Compound  System  Theory  Remark  Stable charge with the Fermi level at the VBM of amorphous In2O3 [e]
O vacancy with extra NH, near the a-HfO2/a-In2O3 interface  1.0 Å into the a-HfO2 from interface 1  r2SCAN  one site in one model; shallow levels aren't counted; the passivant doesn't stay bonded at the defect; the defect moves or rebonds away from this site; a nearby site is lower; a lower state of another sort isn't counted; includes a wider rearrangement of the stack; a more oxidized form may be more stable; its depth differs with its charge  6